Computed values

compound  space group  theory  D_calc [g/cc]  energy above the convex hull of competing phases [meV per atom]  atomization energy per atom [eV atom⁻¹]  N(EF) [per eV per atom]
CuCo4Rh2Te12  #12  r2SCAN+rVV10  7.99  33  3.71  0.45
Rh2HfSn  I4/mmm  r²SCAN  12.44  30  5.94  0.54